compound  space group  system  method  remark  adsorption energy per H atom relative to ½ H₂ (negative = bound, no ZPE) [eV]
Mo  Im3̄m  freestanding 0.67 nm (110) film, 3-atomic-layer slab, ordered H adsorption on the top side at a coverage of 7.1 × 10¹⁴ atoms/cm²  RPBE on rescaled r²SCAN geometries  not checked against measurements  -0.68
MoSi2  I4/mmm  free-standing 1.81 nm thick (110) film, 8 atomic layers, with 5.6 H atoms/nm² adsorbed in an ordered layer on the top face  PBEsol on rescaled r²SCAN geometries  not checked against measurements  -0.39
Ir  Fm3̄m  freestanding 0.68 nm (110) film, 5-atomic-layer slab, ordered H adsorption on the top side at a coverage of 9.5 × 10¹⁴ atoms/cm²  PBEsol on rescaled r²SCAN geometries  not checked against measurements  -0.76
AlNi  Pm3̄m  freestanding 1.29 nm (100) film, 9 atomic layers thick, Al-terminated top and bottom, top side covered with 6.1 ordered H adatoms per nm²  PBEsol on rescaled r²SCAN geometries  not checked against measurements  -0.36
ScAl₃  Pm3̄m  freestanding 1.02 nm (100) film, 5 atomic layers thick, Al-terminated top and bottom, top side covered with 6 ordered H adatoms per nm²  r2SCAN  not checked against measurements  -0.02
NiSi  Pnma  free-standing 0.77 nm thick (100) film, 12 atomic layers, both faces Si-terminated and cut 0.87 Å above the next Ni layer, with 5.4 H atoms/nm² adsorbed in an ordered layer on the top face  r2SCAN  not checked against measurements  -0.50